Calculated properties

Task: estimate the r2SCAN+rVV10 result for the band of the torsion of OH bonded to Hf (one mode per cell) at the reacting site after the step Hf-O-H* + TiCl4 → Hf-O-TiCl3* + HCl (earlier: HfCl4 binds at O-H and loses Cl as HCl, then H2O replaces the grafted group's Cl with OH, releasing HCl (three times)) on low-cristobalite SiO2(101) (single-silanol coverage: 4.9 nm⁻²) (slab model with a cell area of 1.6 nm²) (remark: the product may have lower forms; less sure, as it couples to atoms that were held).
Answer: share of the named motion in the band 68 %